Simulation summary

At the r2SCAN level, Sr2IrGa7 (P-4m2) shows a Ga–Ga nearest-neighbor distance of 2.55 Å, an Ir–Ga nearest-neighbor distance of 2.55 Å and a Sr–Ga nearest-neighbor distance of 3.29 Å.